Simulation summary

| Crystal | Space group | Method | Volume [Å³ per atom] |
|---|---|---|---|
| Ta-Pd compound Ta4Pd | I4/mmm | OFR2 | 17.2 |